ZrTi2S6 in No. 12 by r2SCAN meta-GGA → electronic permittivity 12.23
H-LaBO3 by r2SCAN meta-GGA → electronic permittivity 3.48, lowest optical vibration at Γ 86 cm⁻¹, highest vibration at Γ, with the longitudinal shift 1384 cm⁻¹
Rb2GeF6 in P-3m1 by HSE06 hybrid DFT → electronic permittivity 1.98, lowest optical vibration at Γ 55 cm⁻¹, highest vibration at Γ, with the longitudinal shift 633 cm⁻¹
Li2CaSiO4 in No. 121 by r2SCAN meta-GGA → electronic permittivity 2.90, lowest optical vibration at Γ 193 cm⁻¹, highest vibration at Γ, with the longitudinal shift 1002 cm⁻¹
Nb2O5 in No. 5 by r2SCAN meta-GGA → electronic permittivity 5.21, lowest optical vibration 65 cm⁻¹, highest vibration at Γ, with the longitudinal shift 989 cm⁻¹, largest principal refractive index 2.29, largest principal Born charge of Nb 9.55 e
HoOI in No. 129 by r2SCAN meta-GGA → electronic permittivity 4.42
BaLa2BeO5 in No. 140 by DFT (PBEsol) → electronic permittivity 4.84, lowest optical vibration at Γ 51 cm⁻¹, highest vibration at Γ, with the longitudinal shift 739 cm⁻¹, mean frequency of the polar vibrations 193 cm⁻¹
KNaB2O4 in No. 155 by r2SCAN meta-GGA → electronic permittivity 2.34, lowest optical vibration -78 cm⁻¹, highest vibration at Γ, with the longitudinal shift 1573 cm⁻¹
ZrTiS6 in Pm by r2SCAN meta-GGA → electronic permittivity 8.23
PrZr3F15 in No. 160 by r2SCAN meta-GGA → electronic permittivity 2.43, lowest optical vibration 26 cm⁻¹, highest vibration at Γ, with the longitudinal shift 664 cm⁻¹, largest principal refractive index 1.56, largest principal Born charge of Zr 5.26 e
ThNBr in No. 129 by r2SCAN meta-GGA (remark: relaxed again to a c axis 8% longer than its try's) → electronic permittivity 5.38, lowest optical vibration at Γ 70 cm⁻¹
wolframite-type ScTaO4 by r2SCAN meta-GGA → electronic permittivity 4.66, lowest optical vibration at Γ 116 cm⁻¹, highest vibration at Γ, with the longitudinal shift 835 cm⁻¹, mean frequency of the polar vibrations 273 cm⁻¹, ions' part of the static permittivity 17.6
Zn2Ti3O8 in No. 166 by r2SCAN meta-GGA → electronic permittivity 5.36, lowest optical vibration at Γ -87 cm⁻¹, highest vibration at Γ, with the longitudinal shift 738 cm⁻¹
LuSI in No. 59 by r2SCAN meta-GGA → electronic permittivity 4.57
orthorhombic NaTaO3 in Pnma by r2SCAN meta-GGA → electronic permittivity 4.75, lowest optical vibration at Γ 56 cm⁻¹, highest vibration at Γ, with the longitudinal shift 948 cm⁻¹, mean frequency of the polar vibrations 73 cm⁻¹
CaAlTaO5 in C2/c by r2SCAN meta-GGA → electronic permittivity 3.66, lowest optical vibration at Γ 44 cm⁻¹, highest vibration at Γ, with the longitudinal shift 945 cm⁻¹, mean frequency of the polar vibrations 94 cm⁻¹